Compound	Space group	System	Method	Result	expt.
HfWMo2N4	P2/m	-	LDA	N(E) within ~0.2 eV of EF 0.448 states/eV per atom	-
BaSi2	P-3m1	on the lattice of CaSi2	PBEsol	calculated band gap 0.0 eV	unstrained BaSi2 (orthorhombic, BaSi2 type, Pnma): band gap 1.3 eV (300 K, indirect; one of two listed values)
HfFe2	Fd-3m	-	PET-OMat-S (machine-learned potential)	Voigt–Reuss–Hill shear modulus 66.10 GPa; VRH-averaged elastic modulus E 166.2 GPa; c11 187.2 GPa; c12 77.48 GPa; c44 74.87 GPa; νH 0.257	-
diamond cubic Si	Fd-3m	-	EDIP (force field)	calculated Vickers hardness (empirical relation) 9.719 GPa; longitudinal acoustic velocity (polycrystalline average) 8.943 km s⁻¹; shear sound speed (polycrystalline) 5.256 km s⁻¹; Debye temperature from elastic constants 638.8 K	microindentation hardness 11.27 GPa, longitudinal speed of sound 8.929 km/s (298 K, quasi-isotropic), transverse speed of sound 5420 m/s (average value), Debye temperature 630 K (approximate, rounded value)
Cs2Cu2Br3Cl3	Fmm2	at the lattice parameters of Cs2Au2Br3Cl3	HSE06	calculated direct gap Eg,dir 0.842 eV	-
B2 RuAl	Pm-3m	-1.2% biaxial strain in the (001) plane	PBE	softest optical mode frequency at q = 0 (negative if unstable) 312.2 cm-1	-
ZnSiN2	R3m	at 3 GPa	PET-OMAD-S+D3(BJ) (machine-learned potential)	mean atomic volume 10 Å³/atom	-
TaNbC2	R-3m	-	MS2	N(E) within ~0.4 eV of EF 0.329 states/eV per atom	-